[AM05] In2CuAg2 [No. 12]: calculated band gap = 0.00 eV
[MACE-MPA-0 (machine-learned potential)] HgMg4S2Te3 [No. 8]: shear modulus (Hill average) = 15.22 GPa, Young's modulus (Hill average) = 40.47 GPa, Poisson's ratio (Hill average) = 0.329, longitudinal speed of sound in a polycrystal = 3.836 km/s, transverse speed of sound in a polycrystal = 1.936 km/s, elastic Debye temperature = 207.0 K
[PBEsol] Ni5CoFe6 [No. 10]: energy of formation = -0.03 eV per atom
[PBEsol] NiRu4V5 [No. 123]: volume = 12.8 Å³ per atom
[HSE06] AgRaSF [No. 129]: volume = 22.5 Å³ per atom
[vdW-DF-C09] Sn4PdRhBa2 [No. 38], biaxial ε∥ = -3%, (100) plane (remark: doubtful: the k-mesh, or the interpolation on it, may be too coarse): density of states within about 0.2 eV of the Fermi level = 0.453 states/eV per atom
[PBEsol] Zr2Ti2CN3 [R3m], +2.4% uniaxial strain along [0001], other dimensions held: density of states within about 0.2 eV of the Fermi level = 0.346 states/eV per atom, energy relative to the unstrained cell = 8.695 meV/atom, uniaxial stress, positive in tension = 10.90 GPa
[PBEsol] Sn2AgAu8 [No. 12]: density of states within about 0.4 eV of the Fermi level = 0.291 states/eV per atom
[PBEsol] Sn4AgAu [No. 123]: volume = 24.9 Å³ per atom
[r2SCAN] AlCd2LiSe4 [No. 82]: volume = 25.7 Å³ per atom
[MACE-MPA-0 (machine-learned potential)] ZnPt5Fe2 [No. 139]: bulk modulus = 209 GPa
[PBEsol+U+SOC] ZnHg5STe5 [No. 156], at the lattice parameters of Cd5ZnSTe5 (remark: doubtful: so small a gap may close between the k-points): calculated band gap = 0.08 eV
[SCC-DFTB+LJ (tight binding)] C20H10N2 [No. 2], at 2 GPa: calculated band gap = 1.41 eV
[WC] Mg2InVO6 [R3]: hole mass (harmonic mean over directions) = 1.209 m_e
[PBEsol] Ti2SiN [No. 166]: density of states within about 0.2 eV of the Fermi level = 0.647 states/eV per atom, mean Fermi velocity = 4.193 10⁵ m/s, shear modulus (Hill average) = 51.98 GPa, Young's modulus (Hill average) = 142.5 GPa, elastic constant C11 = 268.6 GPa, elastic constant C12 = 139.1 GPa
[r²SCAN+D3(BJ)] In2SSe2 [No. 164]: energy of formation = -0.69 eV per atom
[r²SCAN-L] Mo2TiS8 [No. 12]: density of states within about 0.4 eV of the Fermi level = 0.477 states/eV per atom
[PET-OMat-S (machine-learned potential)] CoRuZrGe [No. 216]: bulk modulus = 178 GPa
[TPSSh] Bi2Sb4SeTe8 [Cm], +3.6% biaxial strain in the (001) plane: calculated smallest direct gap = 0.393 eV
[PBEsol] MgCd2S3 [No. 139]: energy of formation = -0.84 eV per atom
[GLLB-SC] ZnHgMg2S4 [No. 8]: hole mass (harmonic mean over directions) = 0.495 m_e
[r²SCAN+SOC] In3Pu [No. 221] (remark: not the ground state): largest orbital moment on one atom, in size = 1.756 μB
[r2SCAN] LuZnGe [P63/mmc] (remark: doubtful: it relaxed to a cell whose proportions differ from the given one's by over 8%): density of states within about 0.2 eV of the Fermi level = 0.410 states/eV per atom
[GW (G0W0@HSE06)] La4Y3AlO12 [P-1], +2.4% biaxial strain in the (100) plane: calculated band gap = 6.45 eV
[MACE-MPA-0 (machine-learned potential)] GaNiCo8Ti2 [No. 156]: shear modulus (Hill average) = 59.45 GPa, Young's modulus (Hill average) = 161.0 GPa, elastic constant C11 = 282.4 GPa, elastic constant C12 = 149.7 GPa, elastic constant C13 = 127.8 GPa, elastic constant C33 = 279.1 GPa
[HSE06] ZnRuCa2O6 [No. 87]: lowest optical phonon at the zone centre (negative if imaginary) = -118.8 cm⁻¹
[LDA (VWN)] VSCl [No. 12]: density of states within about 0.2 eV of the Fermi level = 0.677 states/eV per atom
[PET-OMat-S (machine-learned potential)] PbSnMgTe3 [Imm2]: lowest optical phonon at the zone centre (negative if imaginary) = -38.21 cm⁻¹
[r²SCAN+D3(BJ)] SnMoZrS6 [No. 8]: density = 4.351 g/cm³, mean distance to the nearest neighbour = 2.478 Å, lattice constant a = 13.12 Å, lattice constant b = 3.516 Å, lattice constant c = 8.512 Å, β of the conventional cell = 104.4 °
[PBEsol] BaPt2Si [P63/mmc]: bulk modulus = 88 GPa
[MS-B86bl] NiPt2Fe [No. 47]: density of states within about 0.2 eV of the Fermi level = 0.808 states/eV per atom, mean Fermi velocity = 3.658 10⁵ m/s, spin polarisation near the Fermi level = -53.27 %, largest spin moment on one atom = 3.208 μB
[PBEsol] ZrK2Cs2Se4 [No. 21]: energy of formation = -1.21 eV per atom